Calculated properties

DFT-PBEsol predicts that wurtzite Al0.75Sc0.25N alloyed with La at 8.33% of the cation sites ((0001)-oriented film at 0% biaxial strain, single Al32Sc12La4N48 special quasirandom structure, monodomain) (remark: not checked against measurements) has a stress-form piezoelectric constant (e33) of 2.44 C/m², a stress-form piezoelectric constant (e31) of -0.67 C/m², a stress-form piezoelectric constant (e15) of -0.44 C/m² and a clamped-film piezoelectric coefficient e31,f of -2.02 C/m².